Calculated properties

Within r2SCAN with independent particles and HSE06's gap, Ba<sub>15</sub>Be<sub>4</sub>O<sub>12</sub>Te<sub>7</sub> in R-3m is found to have a linear absorption coefficient at a wavelength of 589 nm of 0.00 per μm.